Simulation summary

compound; space group; case; functional; mean outward displacement of first-shell atoms from the defect site [Å]; maximum host-atom displacement Δr_max [Å]
YbCu4In; No. 216; neutral In antisite on the Yb site, calculated in a cell of 24 atoms; r²SCAN; -0.024; 0.038